Task: estimate the r2SCAN meta-GGA result for tetragonal NH$_4$RbBr$_2$ (I4$_1$/amd).
Answer: E$_f$ -0.91 eV per atom

Q: What does r2SCAN+rVV10 give for orthorhombic Sr$_2$Pt$_2$Sb (Immm)?
A: The elastic constant C$_{44}$ is 27.2 GPa, the elastic constant C$_{55}$ is 25.8 GPa and the elastic constant C$_{66}$ is 46.9 GPa.

Q: What does r2SCAN meta-GGA give for Ca3Cu3Ga8 (Immm)?
A: The interband contribution to ε$_2$ at 3 eV is 17 and the interband contribution to ε$_2$ at 5 eV is 5.9.

Q: What does r2SCAN with spin–orbit coupling give for tetragonal C$_2$H$_{10}$Cl$_2$N$_2$Pt (P4/mnc)?
A: The hole-band spin splitting is 0.00 meV, the spin-splitting parameter α of the valence band is 0.00 eV Å, the spin splitting of the conduction band is 0.00 meV and the spin-splitting coefficient α$_{CB}$ is 0.00 eV Å.

Task: estimate the r2SCAN+rVV10 result for C10H21Br2N3 (P21).
Answer: elastic constant C$_{11}$ 18.2 GPa, elastic constant C$_{12}$ 10.0 GPa, elastic constant C$_{13}$ 8.3 GPa, elastic constant C$_{22}$ 19.5 GPa, elastic constant C$_{23}$ 8.0 GPa and elastic constant C$_{33}$ 14.7 GPa

Task: estimate the r2SCAN+rVV10 result for trigonal PbMgCdCl$_6$ (P-31c).
Answer: E$_f$ -1.68 eV per atom

Q: What does r2SCAN meta-GGA give for tetragonal Nb$_4$V$_3$Rh (P4/mmm)?
A: The magnetic moment is 0.00 μB/atom.

Q: What does r2SCAN meta-GGA give for orthorhombic Sc$_3$RhB$_7$ (Cmcm)?
A: The ρλ product along the least favorable axis is 32.0 ×10⁻¹⁶ Ω m².

Q: What does r2SCAN meta-GGA give for CrB-type scandium monosilicide (remark: metallic, and in good metals electrons carry most of the heat)?
A: The carrier thermal conductivity at 300 K according to the Wiedemann–Franz law is 41 W/m-K, the Pugh's ratio B/G is 1.41, the longitudinal elastic wave velocity (v$_l$) is 7.89 km/s, the shear wave velocity is 4.76 km/s, the average sound velocity is 5.26 km/s, the Debye temperature is 597 K and the minimum lattice contribution to the thermal conductivity is 1.4 W/m-K.

Task: estimate the r2SCAN+rVV10 result for Ce4Te3S4 (C2/m).
Answer: Ce spin moment magnitude (with SOC) 0.99 μB

Task: estimate the r2SCAN+rVV10 result for orthorhombic CsLuBeSe$_3$ (Cmcm).
Answer: minimum Be–Se interatomic distance 2.23 Å, minimum Lu–Se interatomic distance 2.75 Å and minimum Cs–Se interatomic distance 3.59 Å

Q: What does r2SCAN meta-GGA give for hexagonal YbIrSn (P-62m)?
A: The interband contribution to ε$_2$ at 0.5 eV is 99, the interband contribution to ε$_2$ at 0.75 eV is 64, the interband contribution to ε$_2$ at 1 eV is 32, the interband contribution to ε$_2$ at 1.25 eV is 36, the interband contribution to ε$_2$ at 1.5 eV is 25 and the interband contribution to ε$_2$ at 2 eV is 18.